[GGA-PBEsol] MgCu2O4 (Imma), neutral Cu vacancy (4-fold site), 28-atom cell, from the pure elements: ΔEf = 3.9 eV
[r2SCAN+rVV10] MnSnSr (P4/nmm), neutral interstitial Sn, 24-atom cell, from the pure elements (remark: doubtful: it includes the strain energy of another functional's geometry): ΔEf = 2.1 eV
[r²SCAN] Pd3SiSr3 (P-1), neutral interstitial Si, 28-atom cell, from the pure elements: ΔEf = 0.6 eV
[MACE-MPA-0 (machine-learned potential)] B2PV5 (I4/mcm), neutral vacant P site, 32-atom cell, from the pure elements: ΔEf = 4.7 eV
[PET-OMat-S (machine-learned potential)] Ge3Si2Sn (P2_1), neutral Sn-on-Ge antisite (next to 1 Si and 3 Sn), 24-atom cell, from the pure elements: ΔEf = 0.5 eV
[vdW-DF2] Sc3TiIr4 (P4/mmm), neutral Ir vacancy (next to 6 Ir, 4 Sc and 4 Ti), 32-atom cell, from the pure elements (remark: doubtful: it includes the strain energy of another functional's geometry): ΔEf = 1.5 eV
[MACE-MPA-0 (machine-learned potential)] Ba2Ga4Ge3Zn (P-4m2), neutral vacant Ga site (site 2 of 3), 30-atom cell, from the pure elements: ΔEf = 0.2 eV
[r2SCAN+SOC] Cu2SnZr (P6_3/mmc), neutral Cu-on-Sn antisite, 32-atom cell, from the pure elements (remark: doubtful: it includes the strain energy of another functional's geometry): ΔEf = 0.4 eV
[rMS-RPBEl] PtV15 (Pm-3m), neutral H interstitial, 32-atom cell, V-rich (remark: doubtful: it includes the strain energy of another functional's geometry): ΔEf = -0.2 eV
[GGA-PBEsol] AsBiSb2Sc4 (P2/m), neutral As-on-Bi antisite, 32-atom cell, from the pure elements: ΔEf = -1.4 eV
[BEEF-vdW] Ga6PAs2Sb3 (Cm), neutral Ga vacancy (next to 2 As and 2 Sb), 36-atom cell, from the pure elements (remark: doubtful: it includes the strain energy of another functional's geometry): ΔEf = 1.7 eV
[MACE-MPA-0 (machine-learned potential)] AsSe5Y6 (C2/m), neutral As-on-Se antisite (site 2 of 3), 36-atom cell, from the pure elements: ΔEf = 0.1 eV
[r²SCAN] Cu2MnS4Zr (Fmm2), neutral H interstitial, 32-atom cell, from the pure elements: ΔEf = 0.9 eV
[PET-OMat-S (machine-learned potential)] Ge2Ru2Yb (I4/mmm), neutral Ge-on-Ru antisite, 25-atom cell, from the pure elements: ΔEf = 1.9 eV
[r²SCAN] GeIn6N8Zn (Pm), neutral Ge-on-In antisite (site 6 of 6), 32-atom cell, from the pure elements: ΔEf = 0.1 eV
[GGA-PBEsol] Ge3La2MnRh4 (P-4m2), neutral vacant Rh site (site 2 of 3), 30-atom cell, from the pure elements (remark: not the ground state): ΔEf = 2.1 eV
[r2SCAN+rVV10] Zr5C2N3 (I4/mmm), neutral N vacancy (site 2 of 2), 50-atom cell, from the pure elements (remark: doubtful): ΔEf = 3.7 eV
[HSE] AsLiSn (R-3m), neutral Sn-on-As antisite, 24-atom cell, from the pure elements (remark: doubtful: it includes the strain energy of another functional's geometry): ΔEf = 1.1 eV
[SevenNet-l3i5 (machine-learned potential)] As4K7Ta (Pmn2_1), neutral vacant As site (6-fold site), 24-atom cell, from the pure elements: ΔEf = 2.5 eV
[GGA-PBEsol] GaAl5PAs5 (Pmm2), neutral As vacancy (site 2 of 5), 24-atom cell, from the pure elements: ΔEf = 3.4 eV
[MACE-MPA-0 (machine-learned potential)] TiWRu3Co3 (P4mm), neutral Co vacancy (next to 4 Co, 4 Ru and 4 W), 32-atom cell, from the pure elements: ΔEf = 2.1 eV
[r²SCAN] Ga8RuZr2 (P4/mmm), neutral vacant Zr site, 44-atom cell, from the pure elements: ΔEf = 2.0 eV
[SOGGA] K2Li3I5 (C2/m), neutral K vacancy, 30-atom cell, from the pure elements (remark: doubtful: it includes the strain energy of another functional's geometry): ΔEf = 4.0 eV
[GGA-PBEsol] AuCMn2 (P6_3/mmc), neutral N interstitial, 32-atom cell, from the pure elements: ΔEf = 1.4 eV
[GGA-PBEsol] K2MoO2S2 (C2/c), neutral vacant O site, 28-atom cell, from the pure elements: ΔEf = 4.2 eV
[r2SCAN+SOC] AuBi6Pt (C2/m), neutral vacant Au site, 32-atom cell, from the pure elements (remark: doubtful: it includes the strain energy of another functional's geometry): ΔEf = 0.2 eV
[vdW-DF-cx] SnPt3S8, neutral Sn-on-Pt antisite (site 1 of 2) in a sheet, 36-atom cell, from the pure elements (remark: doubtful: it includes the strain energy of another functional's geometry): ΔEf = -0.5 eV
[r²SCAN] Hg7SeTe6 (Cm), neutral vacant Te site (site 1 of 6), 42-atom cell, from the pure elements: ΔEf = 1.6 eV
[r²SCAN] Au2PtZn (P4/mmm), neutral vacant Au site, 32-atom cell, from the pure elements: ΔEf = 0.8 eV
[PET-OMat-S+D3(BJ) (machine-learned potential)] BiCsLiTl (R3m), neutral interstitial Bi, 32-atom cell, from the pure elements: ΔEf = 0.7 eV
[SevenNet-l3i5 (machine-learned potential)] Cu4LaRh2 (I4/mmm), neutral vacant La site, 28-atom cell, from the pure elements: ΔEf = 3.1 eV
[GGA-PBEsol] Sr2Pt3AuAs4 (P-4m2), neutral Sr-on-Pt antisite (4-fold site), 40-atom cell, from the pure elements: ΔEf = -0.3 eV